Relaxed structures from a DFT study of cleavage through a sheet of Ge on Ir sites in the (111) plane of Ir (Fm-3m); 3.91 Ge per nm² or 1 per 4 primitive cells of the plane, neutral cell, cut between atomic planes 2.22 Å apart

They can include metastable forms, forms that only their symmetry keeps from distorting, and reference structures, such as a clean host or a free molecule. Many lattices were held, and may come from another functional. Learned potentials proposed many of the starting structures, and made any amorphous part.

A slab (1 Ge and 27 Ir atoms), relaxed in r2SCAN with the first 4 atoms held:
28
Lattice="5.4355 0 0 2.7177 4.7073 0 0 0 25.8" pbc="T T F"
Ir 1.36 0.784 12.907
Ir 4.077 0.784 12.907
Ir 2.718 3.138 12.907
Ir 5.436 3.138 12.907
Ir 1.36 0.784 6.3
Ir 4.076 0.784 6.301
Ir 2.719 3.139 6.301
Ir 5.437 3.136 6.301
Ir 2.72 1.569 8.462
Ir 5.435 1.569 8.462
Ir 4.077 3.921 8.462
Ir 6.795 3.922 8.468
Ir 0.001 0 10.673
Ir 1.36 2.353 10.673
Ir 4.077 2.353 10.677
Ir 5.436 4.707 10.673
Ir 2.718 1.567 15.134
Ir 5.438 1.569 15.134
Ir 4.076 3.923 15.134
Ir 6.795 3.922 15.104
Ir 2.72 0.012 17.34
Ir 6.783 2.348 17.34
Ir 2.729 4.699 17.34
Ir 4.077 2.353 17.365
Ir 4.248 0.792 19.513
Ir 2.64 2.986 19.513
Ir 5.344 3.281 19.513
Ge 1.36 0.784 19.74

A periodic cell of the crystal with a sheet of the guest (GeIr27), relaxed in r2SCAN:
{"group": "R-3m", "cell": {"a": 5.435, "c": 46.663}, "sites": [["Ge", "3a", 0, 0, 0], ["Ir", "6c", 0, 0, 0.1429], ["Ir", "6c", 0, 0, 0.2859], ["Ir", "6c", 0, 0, 0.4288], ["Ir", "9e", 0, 0.5, 0], ["Ir", "18h", 0.0002, 0.5001, 0.5715], ["Ir", "18h", 0.0005, 0.5003, 0.1427], ["Ir", "18h", 0.0013, 0.5006, 0.2857]]}
